First-principles data

Pt on Si's site next to Sb on Si's site in diamond cubic Si (Fd-3m) (net spin 0 μB at charge +1 and 1 μB at charge 0) was studied in DD-r2SCAN (remark: such values missed their lab check), where its emission FWHM at 0 K for electron capture in charge state +1 equals 0.11 eV and its emission bandwidth at 0 K for hole capture by a center of charge 0 equals 0.11 eV.

Within DFT-r2SCAN, Ta on Hf's site next to interstitial H in monoclinic HfO2 (P21/c) (net spin 1 μB at charge -1 and 2 μB at charge -2, in a metastable form at charge -1) (remark: the pair isn't bound at some charges; the host also self-traps holes; such values missed their lab check) is found to have an emission bandwidth at 0 K for hole capture by a center of charge -2 of 0.48 eV.